First-principles data

crystal; space group; system; method; remark; result
wurtzite AlN with Zn on 4.17% of the cation sites and Ti on 4.17% of the cation sites; -; stress-free, one quasi-random Al44Zn2Ti2N48 cell; r2SCAN+rVV10; -; "effective coordination number of Al 4.0; mean bond length of Al 1.890 Å; effective coordination number of Zn 4.0; mean bond length of Zn 2.022 Å; effective coordination number of Ti 4.0; mean bond length of Ti 1.919 Å"
amorphous InGaZnO_x (In/Ga/Zn molar ratio 5/1/6); -; "Zn atom (neighbours O at 1.87, 1.91, 1.94 and 2.07 Å; H at 1.76 Å; nearest metal Zn at 2.79 Å; 1.76 Å from the defect) at interstitial H (charge 0; as H on metal; nearest metals Zn at 1.6 Å, Zn at 1.8 Å, Zn at 2.4 Å, Zn at 3.2 Å and Zn at 3.3 Å)"; HSE06 on r2SCAN geometries; "a learned potential made the glass; the structure isn't a minimum in HSE06; the isotropic part lacks core polarization; this form is never the stable one in HSE06"; "isotropic ⁶⁷Zn hyperfine coupling -73.0 MHz; principal ⁶⁷Zn hyperfine value (smallest in size) -48.3 MHz; principal ⁶⁷Zn hyperfine value (middle in size) -72.5 MHz; principal ⁶⁷Zn hyperfine value (largest in size) -98.2 MHz"
adsorbed cyclo-CH(CH2CH3)CH2CH2CH2CH2CH2 on the (321) surface of molybdenum; -; -; detailed balance with unit sticking on optB88-vdW//rev-vdW-DF2; the same calculation in rev-vdW-DF2 missed its lab check on binding energies; "log10 of the desorption rate constant in s⁻¹ (200 °C) 6.5; log10 of the desorption rate constant in s⁻¹ (300 °C) 8.3; log10 of the desorption rate constant in s⁻¹ (400 °C) 9.6"
Si; Fd-3m; Al substituting for Si at an extrinsic stacking fault (ESF) on (111), q = -1; HSE06 on r2SCAN geometries (VASP); not checked against measurements; "segregation energy (on the site nearest the fault plane, negative if bound) -0.023 eV; segregation energy (on the lowest site near the fault, negative if bound) -0.030 eV"
wurtzite ZnO; P63mc; C on the Zn site, off-site C, q = +2, direction-averaged, carrier scattering not included; HSE06 (partly with r2SCAN force constants) + T-matrix and Boltzmann transport; "the same calculation in r2SCAN missed its lab check on dopants that give free carriers; the defect's scattering is probably a little low; rough, as an atom is too loosely held to be harmonic"; "lattice thermal conductivity at 300 K (1e17 defects/cm³) 53.7 W/(m K); lattice thermal conductivity at 300 K (1e18 defects/cm³) 50.4 W/(m K); lattice thermal conductivity at 300 K (1e19 defects/cm³) 36.7 W/(m K); lattice thermal conductivity at 300 K (1e20 defects/cm³) 16.7 W/(m K); lattice thermal conductivity at 300 K (1e21 defects/cm³) 5.05 W/(m K)"
O adatom overlayer on Al/Rh-terminated RhAl(110); -; periodic surface cell of 1.01 square nanometres; rev-vdW-DF2; -; "work function (7.9 per nm²) 6.12 eV; mean Bader charge per adsorbate (7.9 per nm²) -1.45 e"
cubic MgO (210) slab model (rock salt, Fm-3m, 14 cation layers, no substrate); -; clean slab; r2SCAN+rVV10; this method missed its lab check; "change from the bulk in the spacing between cation layers 1 and 2 (counted from the surface, mean of both faces) 2.1 %; change from the bulk in the spacing between cation layers 2 and 3 (counted from the surface, mean of both faces) -21.9 %; change from the bulk in the spacing between cation layers 3 and 4 (counted from the surface, mean of both faces) 15.7 %; change from the bulk in the spacing between cation layers 4 and 5 (counted from the surface, mean of both faces) -3.0 %; change from the bulk in the spacing between cation layers 5 and 6 (counted from the surface, mean of both faces) -0.6 %; change from the bulk in the spacing between cation layers 6 and 7 (counted from the surface, mean of both faces) 0.4 %"
gaseous MoI; -; name: molybdenum monoiodide; ωB97M-V//ωB97X-D3(BJ); -; "Mo 5s share of the extra electron's orbital in the relaxed anion 50 %; Mo 4d share of the extra electron's orbital in the relaxed anion 16 %; I 5p share of the extra electron's orbital in the relaxed anion 15 %; share of the extra electron's orbital in the relaxed anion that lies outside the free atoms' occupied shells 16 %; root-mean-square radius of the extra electron's orbital in the relaxed anion 2.5 Å"